First-principles data

With ωB97M-V//ωB97X-D3(BJ), we obtain for the gas-phase abstraction Ru(C2H5)Cp(CO)2 + OH → Ru(C2H4)Cp(CO)2 + H2O (remark: this method missed its lab check on transition metals' reaction enthalpies) a reaction enthalpy at 298 K of -106.8 kJ/mol, a Gibbs energy of reaction at 100 °C and 1 bar of -113.5 kJ/mol, a Gibbs energy of reaction at 200 °C and 1 bar of -115.4 kJ/mol, a Gibbs energy of reaction at 300 °C and 1 bar of -117.6 kJ/mol and a Gibbs energy of reaction at 400 °C and 1 bar of -119.7 kJ/mol.